DFT results

[r2SCAN] AgCuGa2Se4 [I-4], (110) surface (remark: perhaps lowered by a distortion): γ_surf = 0.65 J m-2
[r2SCAN] MgFe4P2 [Pnnm], (211) surface: γ_surf = 1.54 J m-2